Crystal, Case, Method, Remark, Reaction enthalpy at 298 K [eV]
reaction Ir(C2H4)2Cp(g) + 18 H2O(g) → Ir(s) + 9 CO2(g) + 49/2 H2(g), -, CCSD(T) with measured sublimation enthalpies, -, 6.77
the reaction 6 Al(CH3CH(CH2)CH3)3(g) + Ru(tmm)(CO)3(g) → RuAl6(s) + 7 CH3CH(CH3)CH3(g) + 12 CH3C(CH2)CH3(g) + 3 CO(g) + H2(g), tmm: trimethylenemethane, ωB97M-V with measured sublimation enthalpies and rev-vdW-DF2's formation energy of the solid, this method missed its lab check, 1.30
reaction 1/2 Co2(CO)8(g) → Co(s) + 4 CO(g), -, ωB97M(2) with measured sublimation enthalpies, the same calculation in ωB97M-V missed its lab check, 4.22
reaction 1/2 [Cu(iPr-amd)]2(g) + 3/2 [AlCl3]2(g) + 11/2 H2(g) → CuAl2(s) + AlH2(iPr-amd)(g) + 9 HCl(g), "iPr-amd: N,N'-diisopropylacetamidinate", ωB97M-V with measured sublimation enthalpies and rev-vdW-DF2's formation energy of the solid, this method missed its lab check, 9.72
reaction Ru(cymene)(tmm)(g) + 14 O2(g) → Ru(s) + 14 CO2(g) + 10 H2(g), "cymene: p-cymene, tmm: trimethylenemethane", ωB97M(2) with measured sublimation enthalpies, the same calculation in ωB97M-V missed its lab check, -57.23
reaction TiBr4(g) + 7/3 Al(CH3)2Cl(g) + 7/2 H2(g) → TiAl(s) + 4/3 AlBr3(g) + 14/3 CH4(g) + 7/3 HCl(g), -, ωB97M-V with measured sublimation enthalpies and rev-vdW-DF2's formation energy of the solid, this method missed its lab check, -1.06
reaction Ir(CH2CHCH2)3(g) + Al(C2H5)3(g) → IrAl(s) + 15/2 C2H4(g), -, ωB97M-V with measured sublimation enthalpies and rev-vdW-DF2's formation energy of the solid, this method missed its lab check, 0.54
reaction Ni(CH2CHCH2)Cp(g) + 5 Al(CH3)3(g) → NiAl3(s) + 2 AlCp(g) + 13/2 C2H2(g) + 16 H2(g), -, ωB97M-V with measured sublimation enthalpies and rev-vdW-DF2's formation energy of the solid, this method missed its lab check, 19.18